First-principles data

When Rb2KPdF6 (I4/m) is calculated with vdW-DF3-opt1, the density of states within about 0.4 eV of the Fermi energy is 0.314 states/eV per atom.
When La2PtCuGe2 (P-6m2) is calculated with HSE06, the frequency of the lowest Γ-point optical mode (negative values denote imaginary frequencies) is 25.75 cm⁻¹.